{"formula": "trigonal GaAlN2", "sg": "P3m1", "xc": "PBEsol", "V/N [A^3/atom]": 10.9}
{"formula": "Mg3SeTe2", "sg": "P3m1", "xc": "PET-OMAD-S (machine-learned potential)", "lowest optical phonon frequency at Γ (imaginary shown as negative) [cm-1]": 31.02}
{"formula": "MgSnSeTe", "sg": "P4/mmm", "case": "-0.75% uniaxial strain along [110]", "xc": "LDA", "V/N [A^3/atom]": 25.7}
{"formula": "rhombohedral Co3NiGeSi3", "sg": "R3", "case": "+2.25% shear, axes [11-20] and [1-100]", "xc": "PET-OMat-S (machine-learned potential)", "strain energy per atom [meV/atom]": 1.732, "shear component of the stress tensor [GPa]": 2.169}